Simulation summary

r2SCAN predicts that an O vacancy with added NH near the interface of SiO2 on the polar faces of 4H-SiC (0.7 Å inside the amorphous SiO₂ layer from interface 2, which it forms with the C face ((000-1)) of 4H-SiC) (remark: one site in one model; its rebonding leaves an atom further out short of a bond; not checked against measurements) has a binding energy (positive if bound) relative to a free NH radical, charge -1 before and after of 4.63 eV. HSE06+D3(BJ) gives a NH-decorated O vacancy near the interface of amorphous HfO₂ on a WSe₂ monolayer (at a depth of 2.0 Å in amorphous HfO₂ from interface 1) (remark: one site in one model; the defect moves or rebonds away from this site; includes a wider rearrangement of the stack; a lower structure may be missing; not checked against measurements) a binding energy (positive if bound) relative to a free NH radical (Fermi level at the VBM of monolayer WSe2) of 3.83 eV, a binding energy (positive if bound) relative to a free NH radical (Fermi level at mid-gap of monolayer WSe2) of 5.58 eV and a binding energy (positive if bound) relative to a free NH radical (Fermi level at the CBM of monolayer WSe2) of 7.33 eV. HSE06 gives an O vacancy with extra NH, near the a-Al₂O₃/a-SiO₂ interface (at a depth of 1.2 Å in amorphous Al₂O₃ from interface 1) (remark: one site in one model; the passivant doesn't stay bonded at the defect; not checked against measurements) a binding energy (positive if bound) relative to a free NH radical, charge +1 before and after of 4.50 eV. HSE06 gives an O vacancy with added NH near the interface of SiO2 on relaxed Si0.25Ge0.75(001) (at a depth of 0.0 Å in amorphous SiO₂ from interface 1) (remark: one site in one model; the passivant doesn't stay bonded at the defect; its rebonding leaves an atom further out short of a bond; not checked against measurements) a binding energy (positive if bound) relative to a free NH radical, charge -1 before and after of 5.52 eV and a binding energy (positive if bound) relative to a free NH radical, charge -2 before and after of 6.18 eV. HSE06 gives a regular As-As bond with added NH near the interface of Al2O3 on As-terminated GaAs(001) (1.0 Å beneath the top (001) surface of GaAs, As-terminated, in contact with Al₂O₃, interface 1) (remark: one site in one model; a lower structure may be missing; the passivant doesn't stay bonded at the defect; includes a wider rearrangement of the stack; not checked against measurements) a binding energy (positive if bound) relative to a free NH radical, charge -1 before and after of 5.00 eV, a binding energy (positive if bound) relative to a free NH radical, Fermi level at the VBM of GaAs of 3.46 eV, an Eb relative to an isolated NH radical (positive if bound), EF at midgap of GaAs of 4.47 eV and a binding energy of NH (positive for bound) referenced to the free NH radical, EF at the conduction-band minimum of GaAs of 5.72 eV.